Computed values

According to revPBE, tetragonal Nb$_2$Sc$_2$Sr$_3$BaO$_{12}$ in P4mm (remark: doubtful: it includes the strain energy of another functional's geometry) has an energy of mixing from Ba2ScNbO6 and Sr2ScNbO6 in the P4/mmm structure of 1.156 meV/atom.